perovskite SrTiO3:Ba (5 Ba_Sr per 8 f.u.), one quasi-random cell, stress-free, space group Cm, pseudocubic axes a ≤ b ≤ c by LDA (remark: not checked against measurements; omits the quantum motion that keeps real SrTiO3 non-polar; includes local shifts around the defects) → average polar displacement of Ti along a 0.051 Å, average polar displacement of Ti along b 0.059 Å, average polar displacement of Ti along c 0.059 Å
Y/P co-substituted rutile TiO2 (1 Y and 1 P per 8 f.u., each replacing one Ti), lowest arrangement found, stress-free, space group P1, the ideal rutile cell's axes a ≤ b by LDA (remark: not checked against measurements; undoped rutile TiO2 comes out much too soft; includes local shifts around the defects) → average polar displacement of Ti along a 0.061 Å, average polar displacement of Ti along b 0.012 Å, average polar displacement of Ti along c 0.099 Å
Pb-doped rutile TiO2 with 1 Pb replacing Ti and 1 O vacancy per 12 formula units, lowest arrangement found, stress-free, space group Pm, the ideal rutile cell's axes a ≤ b by LDA (remark: not checked against measurements; the rutile cell is partly reconstructed; the rutile cell can't hold a distortion that may lower it; undoped rutile TiO2 comes out much too soft; includes local shifts around the defects) → average polar displacement of Ti along a 0.002 Å, average polar displacement of Ti along b 0.002 Å, average polar displacement of Ti along c 0.053 Å
perovskite CaTiO3 with 1 Y for Ti and 1 Ta for Ti in 8 formula units, lowest arrangement found, stress-free, space group P1, pseudocubic axes a ≤ b ≤ c by LDA (remark: not checked against measurements; includes local shifts around the defects) → average polar displacement of Ti along a 0.031 Å, average polar displacement of Ti along b 0.010 Å, average polar displacement of Ti along c 0.009 Å
Al-doped rutile TiO2 with 2 Al replacing Ti and 1 O vacancy per 16 formula units, lowest arrangement found, stress-free, space group Fmm2, the ideal rutile cell's axes a ≤ b by r2SCAN+rVV10 (remark: not checked against measurements; functionals disagree on whether it's polar; undoped rutile TiO2 comes out much too soft; includes local shifts around the defects) → average polar displacement of Ti along a 0.033 Å, average polar displacement of Ti along b 0.033 Å, average polar displacement of Ti along c 0.000 Å
anatase-phase TiO2 doped with 3 Ti-site and 1 interstitial Ga per 12-formula-unit cell, lowest arrangement found, stress-free, space group P1, the ideal anatase cell's axes a ≤ b by PBEsol (remark: not checked against measurements; includes local shifts around the defects) → average polar displacement of Ti along a 0.005 Å, average polar displacement of Ti along b 0.014 Å, average polar displacement of Ti along c 0.024 Å, ionic polarization calculated from formal charges 10.0 μC/cm²
anatase TiO2 with 2 In for Ti and 1 O vacancy in 12 formula units, lowest arrangement found, stress-free, space group P1, the ideal anatase cell's axes a ≤ b by LDA (remark: not checked against measurements; includes local shifts around the defects) → average polar displacement of Ti along a 0.007 Å, average polar displacement of Ti along b 0.005 Å, average polar displacement of Ti along c 0.014 Å, ionic polarization calculated from formal charges 2.7 μC/cm²
TiO2:C (rutile, 1 C_Ti in 8 f.u.), stress-free, space group Cm, the ideal rutile cell's axes a ≤ b by r2SCAN+rVV10 (remark: not checked against measurements; undoped rutile TiO2 comes out much too soft; includes local shifts around the defects) → average polar displacement of Ti along a 0.033 Å, average polar displacement of Ti along b 0.026 Å, average polar displacement of Ti along c 0.000 Å
(La, Na) co-doped Ruddlesden-Popper Sr2TiO4 (2 La and 2 Na on Sr sites per 4 formula units), lowest arrangement found, stress-free, space group Cmm2, the ideal Ruddlesden-Popper cell's axes a ≤ b by PBEsol (remark: not checked against measurements; includes local shifts around the defects) → average polar displacement of Ti along a 0.000 Å, average polar displacement of Ti along b 0.000 Å, average polar displacement of Ti along c 0.092 Å, ionic polarization calculated from formal charges 7.1 μC/cm²
perovskite-structured SrTiO3, (110) film at 0% biaxial strain, space group R3c, pseudocubic axes a ≤ b by r2SCAN+rVV10 (remark: not checked against measurements; functionals disagree on how polar it is; its symmetry isn't settled; omits the quantum motion that keeps real SrTiO3 non-polar) → average polar displacement of Ti along a 0.034 Å, average polar displacement of Ti along b 0.035 Å, average polar displacement of Ti along c 0.032 Å
TiO2 in the rutile structure with Al on 1 of the Ti sites and H on 1 of the interstitial sites in 16 formula units, lowest arrangement found, stress-free, space group P1, the ideal rutile cell's axes a ≤ b by LDA (remark: not checked against measurements; the rutile cell can't hold a distortion that may lower it; undoped rutile TiO2 comes out much too soft; includes local shifts around the defects) → average polar displacement of Ti along a 0.028 Å, average polar displacement of Ti along b 0.004 Å, average polar displacement of Ti along c 0.002 Å, ionic polarization calculated from formal charges 5.1 μC/cm²
TiO2:Ge (rutile, 1 Ge_Ti in 8 f.u.), (110) film clamped to the lattice of IrO2, space group Cm, the ideal rutile cell's axes a ≤ b by PBEsol (remark: not checked against measurements; for one orientation of the dopants; undoped rutile TiO2 comes out much too soft; includes local shifts around the defects) → average polar displacement of Ti along a 0.008 Å, average polar displacement of Ti along b 0.008 Å, average polar displacement of Ti along c 0.165 Å